According to SevenNet-0+D3(BJ) (machine-learned potential), the (0001) surface plane of corundum-type In₂O₃ in R-3c (4.9 Å thick layer) has a surface energy σ of 1.3 J m-2.

At the PET-OMat-S (machine-learned potential) level, the (0001) surface of hcp Cu in P63/mmc (12.6 Å film) shows a surface energy σ of 1.4 J m-2. In experiments on Cu (Fm-3m), the mean surface energy is 1.65 J/m² (solid-vapour).

According to LDA, the (10-10) surface plane of NiCr₃Sb₄ in P-3m1 (10.3 Å thick layer) (remark: doubtful: it includes the strain energy of another functional's geometry) has a surface energy σ of 1.3 J m-2.

According to r²SCAN, the (010) surface plane of ReW₃ in Immm (4.4 Å thick layer) has a surface energy σ of 3.1 J m-2.